With r2SCAN, we obtain for the (013) surface of WTcSiP (Pmm2) an E_surf of 2.33 J/m2.